Computed values

compound & space group & case & functional & remark & result \\
\hline
RhSi & Pnma & free-standing 0.58 nm diameter [010] nanowire, 6 atoms per repeat, as Rh3Si3, 300 K, current along the wire & r2SCAN & not checked against measurements & ballistic conductance 1.99 G₀; ballistic conductance per cross-sectional area 0.579 ×10¹⁵ S/m²; ratio to the bulk's ballistic conductance per area 1.54; ratio to the bulk's conductivity (at the same constant relaxation time) 0.955 \\
aluminium & Fm$\bar{3}$m & freestanding [111]-oriented nanowire, 0.59 nm in diameter,, longitudinal transport at 300 K, 12 atoms per period & r2SCAN & not checked against measurements; partly reconstructed from the ideal cut & ballistic conductance (Fermi level shifted by -0.2 eV) 0.783 G₀; ballistic conductance (Fermi level shifted by -0.1 eV) 0.0377 G₀; ballistic conductance (Fermi level shifted by +0.1 eV) 0.0677 G₀; ballistic conductance (Fermi level shifted by +0.2 eV) 1.31 G₀ \\
IrAl & Pm$\bar{3}$m & freestanding [111]-oriented nanowire, 0.44 nm in diameter,, 6-atom Al$_3$Ir$_3$ repeat unit, axial transport at 300 K & r2SCAN & not checked against measurements; magnetic here, unlike the bulk, perhaps spuriously & ballistic conductance (Fermi level shifted by -0.2 eV) 1.64 G₀; ballistic conductance (Fermi level shifted by -0.1 eV) 1.71 G₀; ballistic conductance (Fermi level shifted by +0.1 eV) 2.70 G₀; ballistic conductance (Fermi level shifted by +0.2 eV) 2.60 G₀ \\
niobium monophosphide & I4$_1$md & freestanding [110]-oriented nanowire, 0.78 nm in diameter,, 14-atom Nb$_7$P$_7$ repeat unit, axial transport at 300 K & r2SCAN & not checked against measurements; magnetic here, unlike the bulk, perhaps spuriously & ballistic conductance (Fermi level shifted by -0.2 eV) 3.80 G₀; ballistic conductance (Fermi level shifted by -0.1 eV) 3.10 G₀; ballistic conductance (Fermi level shifted by +0.1 eV) 3.31 G₀; ballistic conductance (Fermi level shifted by +0.2 eV) 3.14 G₀ \\